compound	symmetry	case	theory	result
B27 titanium monosilicide(210) surface	-	-	RPBE	Ead of H using RPBE -0.08 eV
GaAlBi2	I-42d	(211) surface	r2SCAN+rVV10	surface energy σ 0.59 J m⁻²
Zr5Pb3Sn	P63/mcm	(10-12) surface	DFT-r2SCAN	surface energy σ 1.35 J m⁻²
tetragonal SnGeO4(321) surface	I41md, No. 109	-	DFT-r2SCAN	surface energy σ 1.31 J m⁻²